## monoclinic Al₄AsSb₃ in Cm, (010) biaxial strain, ε = +0.75%
PBE0 results
calculated bandgap: 2.05 eV

## cubic SrScIr₄ in F4̄3m, (001) in-plane biaxial strain of +4.5%, no out-of-plane cell relaxation
PBEsol results
calculated bandgap: 0.00 eV

## trigonal SnSi₂CGe₂ in P3m1, -3% axial strain in the [0001] direction
r2SCAN results
unit cell dimension a: 3.814 Å
lattice constant c: 18.29 Å
ρ: 4.787 g/cm³
mean distance to the closest neighbouring atom: 2.201 Å
d_min(C–first shell): 1.874 Å
distance from C to its farthest first-shell neighbor: 1.882 Å

## orthorhombic Sc₂AlN₃ in Immm
PBEsol results
directionally averaged hole effective mass (harmonic mean): 0.405 mₑ

## Ni3Cu3Sn2 in Pmm2
PBEsol results
density of states N(E) averaged over approximately E_F ± 0.2 eV: 0.551 states/eV per atom

## VO2, sheet
SevenNet-l3i5 (machine-learned potential) results
remark: without LO-TO splitting
ω_max(Γ): 751 cm⁻¹

## ScIn2BN4 in P3m1
PET-MAD-S 1.6 (machine-learned potential) results
V/N: 13.1 A^3/atom

## BiTeI, 2D sheet, biaxially strained in plane by +1.5%
r2SCAN results
remark: doubtful
valence band maximum below the vacuum level: 5.94 eV

## monoclinic Ti₆CN₅ in C2/m, (001) biaxial strain, ε = -1.5%
PBE results
distance from N to its farthest first-shell neighbor: 2.162 Å
strain perpendicular to the (001) plane: 0.865 %

## monoclinic HfRu₂IrO₈ in C2/m
SCAN results
density of states N(E) averaged over approximately E_F ± 0.4 eV: 0.579 states/eV per atom

## hexagonal Ti₂Cr₂AlN₃ in P6₃mc, (0001) biaxial strain, ε = -1.5%
optB88-vdW results
remark: doubtful: a reported test of magnetic order or of stability may not show what is said of it
magnetic moment: 0.45 μ_B/atom

## tetragonal SnGeTe₂ in P4/mmm
rSCAN results
V/N: 29.5 A^3/atom